First-principles data

1. AuAl2 (gold dialuminide) in Fm-3m, vacancy-mediated migration of Nb, on the Al sublattice, in a pair with one Al vacancy: PBEsol on r2SCAN geometries (remark: the same calculation in r2SCAN missed its lab check) Q at fixed vacancy concentration 0.94 eV
2. the gas-phase dissociative ionization e⁻ + GaMe2(SMe) → GaMe2 + SMe⁺ (rearranged) + 2 e⁻: PBE0-D3(BJ)//ωB97X-D3(BJ) (remark: not checked against measurements) 0 K thermochemical limit for the reaction 11.52 eV
3. cubic boron monoarsenide, Pd(B) center: r2SCAN (remark: the spin is unsure) no. of unpaired electrons for defect charge +1 0.0, no. of unpaired electrons for defect charge 0 1, no. of unpaired electrons for defect charge -1 0.0, Pd site-projected magnetic moment inside the PAW augmentation sphere, defect charge 0 0.27 μB
4. A-lanthanum(III) oxide, Sr(La)-Y(La) pair, charge 0, spin 1/2, about C1 symmetry, nucleus: O with 1 Y at 2.42 Å, 1 O at 2.49 Å, 3 La at 2.66 to 2.93 Å and 1 Sr at 2.72 Å, with the most spin: r2SCAN on HSE06 geometries (remark: a lower, rearranged state exists; in a test radical the isotropic part was over 25% off the all-electron value) isotropic ¹⁷O HFCC -74.9 MHz, anisotropic ¹⁷O hyperfine coupling constant b (A∥ = a + 2b) -81.9 MHz
5. bare Pd(111), surface Pd atom (bonded to 9 Pd, and to C of the adsorbate; 0.2 Å above the adsorbate-free surface's top heavy atom) beside the adsorbed product of the step AlMe3 → AlMe2* + Me*, coverage 0.95 per nm²: PBEsol ΔSCF on r2SCAN+rVV10 geometries (remark: its lab check passed, but had no case like this; the product may have lower forms) binding energy of the Pd 3d5/2 photoemission line (zero at the Fermi level, calibrated using one measured line) 335.74 eV, Pd 3d5/2 core-level shift with respect to the substrate line 0.65 eV
6. α-quartz SiO2 in P3221, B on Si's site next to interstitial Li, charge -1, spin 1/2, about C1 symmetry, nucleus: O with 2 Si at 1.59 to 1.66 Å, 1.66 Å from the atom with the most spin: HSE06 (remark: this charge is never the stable one) p-projected spin magnetization within the atom's PAW sphere 0.013 electrons
7. clean RuAl(110) surface, ordered monolayer of the thiol C11H25NS (R-SH → RS* + ½ H2, R = 11-aminoundecyl), packing density 3.99 molecules/nm², 1 per supercell: rev-vdW-DF2 (remark: this kind of calculation missed its lab check; r2SCAN+rVV10's magnetism here may be an artefact; such tilts were far too large) cant angle of the chains from the surface normal 45 °
8. reaction Ir(cod)(Cp)* → Ir(Cp)* + cod* on Ir(111) precovered with 1.2 (Cp) per nm², 1.61 nm² cell, cod: 1,5-cyclooctadiene: harmonic transition-state theory on rev-vdW-DF2 (remark: this method missed its lab check on clean surfaces' barriers; a stray imaginary mode, so a lower structure may lie near; DFT didn't follow the whole path; may be too fast, as any rise to the separated fragments isn't counted) log10(k_1/s⁻¹), forward step, T = 200 °C -7.3, log10(k_1/s⁻¹), forward step, T = 300 °C -3.6, log10(k_1/s⁻¹), forward step, T = 400 °C -0.9, log10 γ (reaction probability per gas-phase collision with the surface, no blocking by the layer, 300 °C) -12.3
9. amorphous InGaZnO_x (In/Ga/Zn molar ratio 3/1/1), In atom (neighbours O at 2.09, 2.11, 2.15 and 2.21 Å; nearest metal In at 3.15 Å; 2.01 Å from the defect) with the most spin in its sphere at an O vacancy with one H 3.0 Å away (charge 0; as H on metal; the missing O was bonded to 2 In, 1 Ga and 1 Zn; the metals nearest to the vacant site are In at 2.0 Å, In at 2.1 Å, In at 2.5 Å, Zn at 2.6 Å and Ga at 3.2 Å): HSE06 on r2SCAN geometries (remark: a learned potential made the glass; this form is never the stable one in HSE06) spin-up minus spin-down s-electron count in the atomic PAW sphere 0.090 electrons, p-projected spin density integrated over the atomic PAW sphere 0.063 electrons, d contribution to the atomic spin moment inside the PAW sphere 0.010 electrons
10. 3C-carborundum in F-43m, Si(i) center, total magnetic moment 1 μB for q = +3 and 2 μB for q = +2: r2SCAN (remark: the spin is unsure; depends on the cell's size; such values missed their lab check) reorganisation energy λ for q = +3, starting at the q = +2 equilibrium geometry 0.13 eV, Huang–Rhys factor in charge state +3, starting from the geometry of charge state +2 1.4, effective phonon frequency ħΩ for charge state +3 in the +3/+2 configuration coordinate diagram 63 meV, reorganisation energy λ for q = +2, starting at the q = +3 equilibrium geometry 0.12 eV, Huang–Rhys factor in charge state +2, starting from the geometry of charge state +3 1.4, effective phonon frequency ħΩ for charge state +2 in the +3/+2 configuration coordinate diagram 55 meV
11. gas-phase dissociative electron attachment e⁻ + PdCp(NH2) → PdCp + NH2⁻: CCSD(T)//ωB97X-D3(BJ) (remark: not checked against measurements; some of this molecule's thresholds have a large triples correction; a structure keeps a stray imaginary mode) 0 K thermochemical limit for the reaction 1.77 eV
12. otherwise H-covered Ge(110), band of the symmetric Ge-B stretch of BH2 bonded to two Ge (one mode per cell) at the reacting site after the step B2H6(g) → BH3* + BH3(g) (at two bonded surface atoms (bare Ge and bare Ge)), 1.4 nm² cell: PBEsol (remark: the product may have lower forms) d_avg of the bonds involved in the stretching mode 2.199 angstrom
13. reaction Hf(NH2)CpCl3* → Hf(NH2)CpCl2* + Cl* on Hf/N-terminated HfN(100): optB88-vdW//rev-vdW-DF2 (remark: the same calculation in rev-vdW-DF2 missed its lab check) E_TS − E_IS, with the adsorbed reactant as initial state 0.45 eV
14. pristine (010) facet of Pnma NiSi (smallest lattice constant b), N atom (bonded to H and 2 C, and to Si of the surface) of intact adsorbed pyrrole, coverage = 0.89/nm2: RPBE ΔSCF on r2SCAN+rVV10 geometries (remark: its lab check passed, but had no case like this; the thin slab distorts; the surface is metastable, as it has a lower form) binding energy of the N 1s photoemission line (zero at the Fermi level, calibrated using one measured line) 400.55 eV
15. polar o-HfO2 co-doped on the cation sublattice with Al (6.25%) and Ta (6.25%), (001) film, 0% biaxial strain, Hf28Al2Ta2O64 SQS cell, homogeneous polarization switching via Pbcm with O crossing the cation planes: r2SCAN+rVV10 (remark: not checked against measurements) activation barrier for ferroelectric switching 164.3 meV per formula unit, total energy change on polarization reversal with the dopant configuration frozen 2.3 meV per formula unit, spontaneous polarisation along c, taken as half the switched charge 74.0 μC cm⁻²
16. the product complex of the gas-phase ligand exchange NbH2F3 + AlH3 → NbH3F2 + AlH2F, singlet: PW6B95-D3(BJ)//ωB97X-D3(BJ) (remark: not checked against measurements) H_rel (298 K, separated reactants as zero) -174.4 kJ/mol